| Compound | Space group | System | Functional | Remark | Result |
|---|---|---|---|---|---|
| Ta$_{3}$Nb$_{2}$Ge | No. 65 | - | DFT-LDA | - | electronic density of states near the Fermi level (within about 0.4 eV) 0.789 states/eV per atom |
| Ni$_{2}$Cu$_{3}$Al$_{3}$ | No. 189 | - | BEEF-vdW | - | electronic density of states near the Fermi level (within about 0.4 eV) 0.305 states/eV per atom |
| ZrTa$_{2}$Pt$_{2}$Se$_{10}$ | No. 156 | neutral missing Pt atom (site 1 of 2), 45-atom host supercell | HSE06+D3(BJ) | - | electronic density of states near the Fermi level (within about 0.4 eV) 0.264 states/eV per atom |
| AgCu$_{4}$Bi | No. 216 | Ni replacing Cu, on 1 of 16 sublattice sites | optB88-vdW | - | electronic density of states near the Fermi level (within about 0.4 eV) 0.339 states/eV per atom |
| NiCu2In | P4/mmm | Cd substituting for In, 1 in 8 | optB88-vdW | - | electronic density of states near the Fermi level (within about 0.4 eV) 0.437 states/eV per atom |
| La$_{9}$AlSn$_{2}$ | No. 123 | Pb replacing Sn, on 1 of 4 sublattice sites | r²SCAN+SOC | - | electronic density of states near the Fermi level (within about 0.4 eV) 1.156 states/eV per atom |
| CoPdNi$_{4}$ | No. 99 | - | DFT-LDA | - | electronic density of states near the Fermi level (within about 0.4 eV) 1.480 states/eV per atom; spin polarization around the Fermi energy -59.30 %; maximum site-projected spin moment 1.730 Bohr magnetons |
| Zr$_{2}$V$_{3}$Al | No. 166 | Si replacing Al, on 1 of 4 sublattice sites | HSE06 hybrid DFT | - | electronic density of states near the Fermi level (within about 0.4 eV) 1.075 states/eV per atom |
| Co$_{6}$Ni$_{7}$Cu | No. 156 | - | r²SCAN+rVV10 | - | electronic density of states near the Fermi level (within about 0.4 eV) 0.901 states/eV per atom; spin polarization around the Fermi energy -69.01 %; maximum site-projected spin moment 1.980 Bohr magnetons |
| Mo$_{2}$CoAl$_{9}$ | No. 1 | neutral Co on the Al site (site 1 of 5), 36-atom host supercell | DFT (PBEsol) | - | electronic density of states near the Fermi level (within about 0.4 eV) 0.567 states/eV per atom; total spin moment per cell 0.009 Bohr magnetons; maximum site-projected spin moment 0.017 Bohr magnetons |
| TiNb$_{4}$WC$_{4}$ | No. 2 | neutral missing Nb atom (site 1 of 2), 30-atom host supercell | HSE06 hybrid DFT | - | electronic density of states near the Fermi level (within about 0.4 eV) 0.307 states/eV per atom |
| Y$_{4}$Si$_{3}$ | No. 220 | - | BEEF-vdW | doubtful: the average over energy may be far from the value at the Fermi level itself, and can even change the other way | electronic density of states near the Fermi level (within about 0.4 eV) 0.442 states/eV per atom |
| MgRuIn$_{2}$ | No. 63 | - | r²SCAN+rVV10 | - | electronic density of states near the Fermi level (within about 0.4 eV) 0.383 states/eV per atom |
| MnNiSTe | No. 160 | - | optPBE-vdW | - | electronic density of states near the Fermi level (within about 0.4 eV) 0.571 states/eV per atom; spin polarization around the Fermi energy 30.97 %; maximum site-projected spin moment 3.665 Bohr magnetons |
| Hf$_{3}$Co$_{4}$Ge$_{4}$ | No. 71 | neutral C in an interstitial position, 33-atom host supercell | HISS | - | electronic density of states near the Fermi level (within about 0.4 eV) 0.317 states/eV per atom |
| IrPdCoNiSi2 | Pmm2 | - | DFT (PBEsol) | - | electronic density of states near the Fermi level (within about 0.4 eV) 0.745 states/eV per atom; Voigt–Reuss–Hill shear modulus 79.45 GPa; Young's modulus E in the Hill approximation 214.8 GPa; energy relative to the composition-weighted average of IrPdNi$_{2}$Si$_{2}$ and IrPdCo$_{2}$Si$_{2}$ in their P4mm forms 2.917 meV/atom; Hill-averaged Poisson ratio 0.352; longitudinal wave velocity of the polycrystalline aggregate 5.700 km s⁻¹ |
| Ca$_{2}$Ir$_{2}$GeSi | No. 99 | neutral missing Ge atom, 24-atom host supercell | TM | - | electronic density of states near the Fermi level (within about 0.4 eV) 0.502 states/eV per atom |
| RuIr$_{6}$Ga | No. 123 | neutral B in an interstitial position, 32-atom host supercell | DFT (PBEsol) | - | electronic density of states near the Fermi level (within about 0.4 eV) 0.672 states/eV per atom |
| anti-ThCr2Si2-type La$_{2}$BiO$_{2}$ | - | Ti replacing La, on 1 of 10 sublattice sites | r2SCAN meta-GGA | - | electronic density of states near the Fermi level (within about 0.4 eV) 0.242 states/eV per atom |
| W$_{2}$B | No. 140 | Fe replacing W, Fe doping level: 25% | BEEF-vdW | - | electronic density of states near the Fermi level (within about 0.4 eV) 0.610 states/eV per atom; spin polarization around the Fermi energy -26.28 %; total spin moment per cell 1.191 Bohr magnetons; maximum site-projected spin moment 1.290 Bohr magnetons |
| La$_{2}$AgAl$_{7}$ | No. 115 | neutral missing Al atom (site 3 of 5), 40-atom host supercell | DFT (PBEsol) | - | electronic density of states near the Fermi level (within about 0.4 eV) 0.333 states/eV per atom |
| Zr$_{2}$TiNb$_{2}$N$_{5}$ | No. 107 | - | HSE06 hybrid DFT | - | electronic density of states near the Fermi level (within about 0.4 eV) 0.338 states/eV per atom |
| Ba$_{2}$CuGa$_{3}$Ge$_{4}$ | No. 115 | neutral Ge on the Ga site (5-fold site), 30-atom host supercell | DFT (PBEsol) | - | electronic density of states near the Fermi level (within about 0.4 eV) 0.334 states/eV per atom |
| La$_{2}$CoAl$_{8}$ | No. 65 | - | r²SCAN-L | - | electronic density of states near the Fermi level (within about 0.4 eV) 0.353 states/eV per atom |
| Fe$_{2}$CoPt$_{3}$Ni$_{2}$ | No. 47 | Al replacing Fe, on 1 of 8 sublattice sites | DFT (PBEsol) | - | electronic density of states near the Fermi level (within about 0.4 eV) 0.783 states/eV per atom; spin polarization around the Fermi energy -33.67 %; total spin moment per cell 36.95 Bohr magnetons; maximum site-projected spin moment 3.011 Bohr magnetons |
| Hf2Ta3Mo3C8 | P1 | neutral Ta-on-Hf antisite (site 1 of 2), 32-atom cell | optB88-vdW | doubtful: the cells may differ in a second way, such as a distortion that only some of them made, so their differences needn't come from the stated change | electronic density of states near the Fermi level (within about 0.4 eV) 0.288 states/eV per atom |
| CoSbS | P21/c | - | DFT-LDA | doubtful: the average over energy may be far from the value at the Fermi level itself, and can even change the other way | electronic density of states near the Fermi level (within about 0.4 eV) 0.294 states/eV per atom |
| BaCu$_{2}$Si | No. 166 | - | r2SCAN meta-GGA | - | electronic density of states near the Fermi level (within about 0.4 eV) 0.405 states/eV per atom |
| Au5Ag2Zn5 | C2/m | - | r2SCAN meta-GGA | - | electronic density of states near the Fermi level (within about 0.4 eV) 0.274 states/eV per atom |
| BaMgAuAg | No. 160 | neutral missing Ba atom, 32-atom host supercell | r²SCAN+SOC | - | electronic density of states near the Fermi level (within about 0.4 eV) 0.452 states/eV per atom |
| FePtPdCu | I-4m2 | - | r2SCAN meta-GGA | - | electronic density of states near the Fermi level (within about 0.4 eV) 0.403 states/eV per atom; spin polarization around the Fermi energy -39.92 %; maximum site-projected spin moment 3.467 Bohr magnetons |
| Sc$_{5}$Au$_{4}$In | No. 123 | neutral Sc on the Au site (site 1 of 2), 40-atom host supercell | r²SCAN+SOC | - | electronic density of states near the Fermi level (within about 0.4 eV) 0.789 states/eV per atom |